- the reaction Ni(acac)2* + H* → Ni(acac)* + Hacac* on Ni/Si-terminated NiSi(111) precovered with 2.6 H per nm², 1.54 nm² cell, Hacac: acetylacetone (enol), acac: acetylacetonate: optB88-vdW//rev-vdW-DF2 (remark: the same calculation in rev-vdW-DF2 missed its lab check on clean surfaces' barriers; the layer rearranges into a higher form than its reference, and a lower one may exist; only an estimate, as no saddle converged) reaction barrier referenced to the separately adsorbed reactants 1.26 eV
- hydroxylated MgO(111) substrate with 13.1 × 10¹⁴ bridging OH groups/cm², O atom (in C2F3O2; bonded to C, and to 3 Mg of the surface) of the adsorbed product of the step OH* + CF3COOH → O2CCF3* + H2O, 1.09 nm⁻² coverage: PBEsol ΔSCF on r²SCAN+rVV10 geometries (remark: not checked against measurements; the product may have lower forms) O 1s CLS vs. C-bonded O in gas-phase CF$_3$COOH -3.79 eV
- Si–N bond-breaking reaction between HF$_2$⁻ and a cluster mimicking silicon nitride (Si(NH$_2$)$_3$-NHSiH$_3$) under aqueous conditions, 1 M etchant, 3 more waters treated explicitly, associative channel: ωB97M-V/C-PCM//B3LYP-D4 (remark: this method missed its lab check) ΔG(TS4) vs. separated reactants (Si–N cleavage, 25 °C) 28.1 kJ mol⁻¹, relative Gibbs energy of the post-reaction complex (25 °C, separated reactants as zero) -19.8 kJ mol⁻¹
- H-terminated Si(001)-(2×1), reaction Si3H8(g) + H* → Si2H5* + SiH4(g) (exchange with a surface group; the molecule's Si atom gives one of its own H atoms to the leaving group, and takes the surface's) at a surface Ge atom next to Ge, 2.36 nm² surface cell: r²SCAN+rVV10 (remark: not checked against measurements) reactant adsorption energy (negative if bound) -0.43 eV, energy of the separated products relative to the separated reactants -0.50 eV, ΔE$_{rxn}$ from the separated reactants to the adsorbed products, prior to desorption -0.71 eV, energy needed to release the adsorbed product into the gas phase 0.21 eV